{"compound": "Ir(C2H4)2Cp adsorbed on Ir(211) precovered with 7.7 NH per nm²", "system": "1.82 nm² cell", "method": "rev-vdW-DF2", "remark": "this method missed its lab check on clean surfaces", "formation energy (against Ir(C2H4)2Cp(g)) [eV]": -1.05, "change in E_ads with respect to the pristine surface (positive = less strongly bound) [eV]": 3.87}
{"compound": "MoO adsorbed on Si-terminated Mo3Si(110) precovered with 11.8 O per nm²", "system": "1.35 nm² cell", "method": "rev-vdW-DF2", "remark": "this method missed its lab check on clean surfaces; the surface itself rearranges; the layer rearranges into a higher form than its reference, and a lower one may exist; the layer has a lower arrangement that the search missed", "E_form (ref. Mo(s), H₂O(g), H₂(g)) [eV]": 0.49}